## reaction ZrF4* + SiI3* → ZrF3* + SiFI3* on ZrSi2(021) with Si termination (axis convention c < a < b)
rev-vdW-DF2 results
remark: further bonds break past the saddle
TS Zr···F distance (bond cleavage): 3.00 Å
r(F···Si) of the newly forming bond in the transition structure: 2.13 Å
TS imaginary mode frequency with a frozen slab (absolute value): 209 cm-1
net atomic Bader charges summed over the adsorbate in the transition state: -1.06 e
ZPE correction to E$_{a}$,fwd: -0.03 eV

## reaction ZrF4* + AlCl3* → AlCl3F* + ZrF3* on D0₂₃-structured ZrAl3(110) with Al termination
rev-vdW-DF2 results
TS Zr···F distance (bond cleavage): 2.94 Å
r(F···Al) of the newly forming bond in the transition structure: 2.07 Å
TS imaginary mode frequency with a frozen slab (absolute value): 101 cm-1
net atomic Bader charges summed over the adsorbate in the transition state: -2.47 e
ZPE correction to E$_{a}$,fwd: -0.02 eV